DFT results

AsCoO4 (space group Imma), (110) surface, 6.0 Å thick by HSE06 → calculated Eg^dir 3.644 eV
AlIn2PdPt2Zr3 (space group Amm2) by MACE-MPA-0 (machine-learned potential) → V/N 19.2 A^3/atom
La4SbTe7 (space group P-4m2), P_Te (site 2 of 5), 1 out of 14 by PBEsol → DOS within ~0.4 eV of EF 0.220 states/eV per atom
Ga5Al3As8 (space group R3m), Pb substituting for Al (site 2 of 3), 1 in 9 by TM (remark: doubtful) → calculated largest energy gap near the Fermi level 0.585 eV
FrLiMgTe2 (space group I-4m2) by PET-MAD-S 1.6 (machine-learned potential) → V/N 34.8 A^3/atom
La2O3 (space group R-3c), (0001) surface, 5.1 Å thick by PBEsol → calculated Eg^dir 2.370 eV [measured: La2O3 (C-form, Ia-3): optical gap 5.6 eV (film, onset of strong absorption, UV absorption edge)]
CoIn2 (space group I4/mcm) by MACE-MPA-0 (machine-learned potential) (remark: without LO-TO splitting) → top zone-centre optical mode 194 cm⁻¹
MnN2W (space group P63/mmc), Cr_W, 1 out of 8 by PBEsol (remark: doubtful) → total magnetization of the cell 19.41 Bohr magnetons
Co4FeZr (space group F-43m), Zn_Fe, 1 out of 4 by HISS → DOS within ~0.4 eV of EF 0.334 states/eV per atom, near-EF spin polarization -9.91 %, total magnetization of the cell 34.53 Bohr magnetons, maximum atom-resolved spin moment 3.412 Bohr magnetons
AlO6Ta2 (space group P42/mnm), (001) surface, 17.9 Å thick by r2SCAN+SOC (remark: doubtful: it includes the strain energy of another functional's geometry) → surface energy per unit area 1.61 J/m²
Al7Ba2Mg (space group P-4m2), Ag_Mg, 1 out of 4 by r2SCAN+SOC → DOS within ~0.4 eV of EF 0.291 states/eV per atom
Hf5Fe4Al (space group P4/mmm) by HSE06 (remark: doubtful: it includes the strain energy of another functional's geometry) → E_f 0.01 eV/atom